Compound	System	Method	Remark	Result
bare Ru(0001) surface	inhibitor layer of butylsilane (bound by SiH3(nBu) → SiC4H10* + H2), 1.57 nm² cell	optB88-vdW//r2SCAN+rVV10	r2SCAN+rVV10 missed its lab check on layers' densities and losses; some protons have moved	reaction energy per molecule for raising the grafting density from 5.1 to 5.7 nm⁻² -1.05 eV; reaction energy per molecule for raising the grafting density from 5.7 to 6.3 nm⁻² -1.46 eV
amorphous TiO2 with 4.1 OH/nm²	inhibitor layer of butylphosphonic acid (bound by BuPO3H2 + OH* → PC4H10O3* + H2O), 1.46 nm² cell	r2SCAN+rVV10	this method missed its lab check on layers' densities and losses; one patch of a glass that a learned potential made	reaction energy per molecule for raising the grafting density from 0 to 0.7 nm⁻² -1.54 eV; reaction energy per molecule for raising the grafting density from 0.7 to 1.4 nm⁻² -1.25 eV; reaction energy per molecule for raising the grafting density from 1.4 to 2 nm⁻² -1.10 eV; reaction energy per molecule for raising the grafting density from 2 to 2.7 nm⁻² -1.54 eV; reaction energy per molecule for raising the grafting density from 2.7 to 3.4 nm⁻² -1.02 eV; reaction energy per molecule for raising the grafting density from 3.4 to 4.1 nm⁻² 0.00 eV
pristine Cu(111)	ordered monolayer of the carboxylic acid C12H25NO2 (R-COOH → RCOO* + ½ H2, R = 11-aminoundecyl)	r2SCAN+rVV10 on rev-vdW-DF2 geometries	not checked against measurements; a small difference, which magnifies errors	ΔE_rxn per additional molecule for a coverage change from 3.64 to 4.55 nm⁻² (exothermic if negative) -1.9 eV; ΔE_rxn per additional molecule for a coverage change from 4.55 to 5.21 nm⁻² (exothermic if negative) -1.6 eV
amorphous HfO2 with 6.7 OH/nm²	inhibitor layer of hexanethiol (bound by HexSH + OH* → C6H13S* + H2O), 1.19 nm² cell	rev-vdW-DF2//r2SCAN+rVV10	r2SCAN+rVV10 missed its lab check on layers' densities and losses; one patch of a glass that a learned potential made	reaction energy per molecule for raising the grafting density from 0 to 0.8 nm⁻² -0.27 eV; reaction energy per molecule for raising the grafting density from 0.8 to 1.7 nm⁻² -0.28 eV; reaction energy per molecule for raising the grafting density from 1.7 to 2.5 nm⁻² 0.15 eV; reaction energy per molecule for raising the grafting density from 2.5 to 3.3 nm⁻² -0.24 eV
bare W(110) surface	inhibitor layer of acetone (bound by acetone → C3H5O* + ½ H2), 1.48 nm² cell	rev-vdW-DF2//r2SCAN+rVV10	r2SCAN+rVV10 missed its lab check on layers' densities and losses	reaction energy per molecule for raising the grafting density from 4.7 to 5.4 nm⁻² 0.26 eV
methylated amorphous SiO2 (a model of SiOCH), with 2.8 Si-CH3 and 1.4 OH per nm²	inhibitor layer of butanoic acid (bound by nPrCOOH + OH* → C4H7O2* + H2O), 1.45 nm² cell	r2SCAN+rVV10	this method missed its lab check on layers' densities and losses; another form might fill its gaps; one patch of a glass that a learned potential made; the slab may have a lower form	reaction energy per molecule for raising the grafting density from 0 to 0.7 nm⁻² -0.14 eV; reaction energy per molecule for raising the grafting density from 0.7 to 1.4 nm⁻² 0.77 eV
TiN(100) (clean surface)	inhibitor layer of 1-hexyne (bound by BuCCH → C6H9* + ½ H2), 1.78 nm² cell	optB88-vdW//r2SCAN+rVV10	r2SCAN+rVV10 missed its lab check on layers' densities and losses; its electronic state is in doubt; the full layer is unfavourable at 200 °C and 100 Pa	reaction energy per molecule for raising the grafting density from 5 to 5.6 nm⁻² -0.78 eV; reaction energy per molecule for raising the grafting density from 5.6 to 6.2 nm⁻² 0.10 eV
bare Pt(111) surface	inhibitor layer of pyridine (bound by pyridine → C5H4N* + ½ H2), 1.67 nm² cell	RPBE//r2SCAN+rVV10	r2SCAN+rVV10 missed its lab check on layers' densities and losses	reaction energy per molecule for raising the grafting density from 0 to 0.6 nm⁻² -0.37 eV; reaction energy per molecule for raising the grafting density from 0.6 to 1.2 nm⁻² -0.18 eV; reaction energy per molecule for raising the grafting density from 1.2 to 1.8 nm⁻² -0.06 eV; reaction energy per molecule for raising the grafting density from 1.8 to 2.4 nm⁻² 0.17 eV; reaction energy per molecule for raising the grafting density from 2.4 to 3 nm⁻² 0.35 eV; reaction energy per molecule for raising the grafting density from 3 to 3.6 nm⁻² 0.63 eV
pristine Mo(110)	ordered monolayer of the phosphonic acid C11H23O3P (R-PO(OH)2 → RPO3H* + ½ H2, R = undec-10-enyl)	rev-vdW-DF2	not checked against measurements; a small difference, which magnifies errors	ΔE_rxn per additional molecule for a coverage change from 3.58 to 4.09 nm⁻² (exothermic if negative) -4.1 eV; ΔE_rxn per additional molecule for a coverage change from 4.09 to 4.77 nm⁻² (exothermic if negative) -4.6 eV
clean C54-TiSi2(001)	inhibitor layer of pyridine (bound by pyridine → C5H4N* + H*), 1.57 nm² cell	r2SCAN+rVV10	this method missed its lab check on layers' densities and losses; the slab has a lower form	reaction energy per molecule for raising the grafting density from 0 to 0.6 nm⁻² -1.58 eV; reaction energy per molecule for raising the grafting density from 0.6 to 1.3 nm⁻² -1.97 eV; reaction energy per molecule for raising the grafting density from 1.3 to 1.9 nm⁻² -1.54 eV; reaction energy per molecule for raising the grafting density from 1.9 to 2.6 nm⁻² -1.27 eV; reaction energy per molecule for raising the grafting density from 2.6 to 3.2 nm⁻² -1.43 eV; reaction energy per molecule for raising the grafting density from 3.2 to 3.8 nm⁻² -0.75 eV
hydroxylated hexagonal La2O3(0001), with 10.0 OH per nm²	inhibitor layer of butanethiol (bound by BuSH + OH* → C4H9S* + H2O), 1.20 nm² cell	HSE06-D3(BJ)//r2SCAN+rVV10	r2SCAN+rVV10 missed its lab check on layers' densities and losses; the slab has a lower form	reaction energy per molecule for raising the grafting density from 5 to 5.8 nm⁻² -0.18 eV; reaction energy per molecule for raising the grafting density from 5.8 to 6.7 nm⁻² 0.86 eV
bare Cu2O(111)	ordered monolayer of the thiol C11H24OS (R-SH → RS* + H*, R = 11-hydroxyundecyl, H* on a surface anion)	optB88-vdW on rev-vdW-DF2 geometries	not checked against measurements; a non-stoichiometric surface may be more stable; a small difference, which magnifies errors; at one density or more, the molecules pull a cation off the surface, and may etch it; at one density or more, includes a rearrangement of the surface	ΔE_rxn per additional molecule for a coverage change from 3.23 to 4.84 nm⁻² (exothermic if negative) -3.3 eV